First-principles data

r2SCAN+D3(BJ) run on VPt2Se3Te3 (P31m) finished: volume = 23.2 Å³/atom